O vacancy near the o-HfO2(100)/a-SiO2 interface, 5.7 Å into orthorhombic HfO2 from interface 2, site bonded to 3 Hf by DFT-r2SCAN (remark: one site in one model; a metastable level in HSE06; the same calculation in HSE06 missed its lab check) → ε(0/-1) − E_VBM (orthorhombic HfO2) 4.47 eV, ε(-1/-2) − E_VBM (orthorhombic HfO2) 4.47 eV
an O vacancy near the interface of orthorhombic HfO2(100) on amorphous Al2O3, 0.1 Å into the orthorhombic HfO2 from interface 2, at a site bonded to 1 Al + 2 Hf by DFT-HSE06 (remark: one site in one model; a metastable level; this method missed its lab check) → ε(+2/+1) − E_VBM (orthorhombic HfO2) 4.63 eV, (+2/+1) charge transition level relative to the o-HfO2 CBM, measured downward 1.41 eV, ε(+2/+1) − E_VBM, a-Al2O3 4.13 eV, CTL (+2/+1) depth below the a-Al2O3 CBM 1.31 eV, ε(+1/0) − E_VBM (orthorhombic HfO2) 3.89 eV, (+1/0) charge transition level relative to the o-HfO2 CBM, measured downward 2.14 eV